Computed values

Q: What does r2SCAN give for an Al5NiRu4(101) slab [P4/mmm] (11.7 Å thick film)?
A: The surface energy is 2.74 J/m².

Task: estimate the r2SCAN result for ordered Cu2Zn0.5Hg0.5GeSe3Te [Amm2].
Answer: energy of mixing from Cu2HgGeSe3Te and Cu2ZnGeSe3Te in the Amm2 structure 12.08 meV/atom

Q: What does PET-OMat-S (machine-learned potential) give for Co4IrPtCu4Al6 [Fmm2]?
A: The bulk modulus is 164 GPa.

Q: What does r2SCAN give for AlBiHfPt2Zr [I-4]?
A: The calculated band gap is 1.05 eV.

Task: estimate the HSE06 result for the (010) surface of CsKC2 [Pnma] (5.9 Å film).
Answer: calculated band gap 3.08 eV

Task: estimate the PBEsol result for InPtZr [F-43m].
Answer: volume 21.5 Å³ per atom

Q: What does PET-MAD-S 1.6 (machine-learned potential) give for an AsC2Hf4In(11-20) slab [P-6m2] (5.0 Å thick film)?
A: The surface energy is 2.30 J/m².

Q: What does HSE06 give for TmBi2O4Cl [P4/mmm]?
A: The largest spin moment on one atom is 1.946 μB.

Q: What does HSEsol give for a nanosheet of Br2Se2Zr [P-1] (1 layer thick)?
A: The calculated band gap is 2.25 eV.

Task: estimate the PBEsol+D3(BJ) result for a neutral Al antisite on the Ga site (AlGa) (next to 2 As and 2 P) in Al2As3Ga4P3 [Pm] (24-atom supercell, elemental reference states) (remark: doubtful: it includes the strain energy of another functional's geometry).
Answer: defect formation energy -0.27 eV

Q: What does AM05 give for a CoNi4Pd(11-20) slab [P3m1] (5.1 Å thick film)?
A: The density of states within about 0.2 eV of the Fermi level is 1.670 states/eV per atom, the spin polarisation near the Fermi level is -82.23 % and the largest spin moment on one atom is 1.924 μB.

Task: estimate the PET-MAD-S 1.6 (machine-learned potential) result for a neutral B-on-Pt antisite (12-fold site) in CaPt3B [Pm] (30-atom cell, from the pure elements).
Answer: defect formation energy 2.43 eV

Q: What does HSE06 give for MnCo3B2 [Fmm2]?
A: The density of states within about 0.2 eV of the Fermi level is 0.208 states/eV per atom, the spin polarisation near the Fermi level is -25.20 % and the largest spin moment on one atom is 3.364 μB.

Q: What does PBEsol give for Co2RbSe2 [I4/mmm]?
A: The lattice constant a is 3.819 Å and the lattice constant c is 13.58 Å.

Task: estimate the r2SCAN result for a Pd dopant on a Pt site (PdPt) in MoPt3Ru3Ta [P-6m2] (site fraction 1/9).
Answer: substitution energy 0.55 eV

Q: What does PBEsol give for a neutral In antisite on the P site (InP) (site 4 of 4) in As2In7P4Sb [Cm] (calculated in a cell of 42 atoms) (remark: doubtful: the moment doesn't fit the electron count, so bands are partly filled on this k-mesh)?
A: The calculated gap between filled and empty levels is 0.000 eV.

Q: What does PBEsol give for BiAs3Se6 [P21/m]?
A: The lattice constant a is 11.62 Å, the lattice constant b is 3.832 Å, the lattice constant c is 11.79 Å, the density is 6.101 g/cm³, the mean distance to the nearest neighbour is 2.574 Å and the β of the conventional cell is 109.6 °.

Q: What does HSE06 give for La2Ni2Ga [C2/c] (remark: doubtful: it includes the strain energy of another functional's geometry)?
A: The energy of formation is -0.49 eV per atom.

Q: What does PBEsol give for a Cu4NiPt5(110) slab [P4/mmm] (5.8 Å thick film)?
A: The surface energy is 2.24 J/m².

Task: estimate the PBEsol result for Be3CdS4 [P-43m].
Answer: volume 16.6 Å³ per atom

Q: What does HSE06 give for a neutral Zr vacancy defect (VZr) in SZr2 [P6_3/mmc] (calculated in a cell of 24 atoms)?
A: The density of states within about 0.4 eV of the Fermi level is 0.387 states/eV per atom.

Q: What does LDA give for Ni substituting for Cu in CuPSe [Pnma] (1 in 8)?
A: The density of states within about 0.4 eV of the Fermi level is 0.285 states/eV per atom.

Task: estimate the TM result for a Pt dopant on a Ta site (PtTa) in monoclinic InO4Ta (site fraction 1/4) (remark: doubtful: it includes the strain energy of another functional's geometry).
Answer: substitution energy 9.58 eV

Q: What does r2SCAN give for a MgYZn(10-10) slab [P-62m] (6.4 Å thick film)?
A: The density of states within about 0.2 eV of the Fermi level is 0.994 states/eV per atom.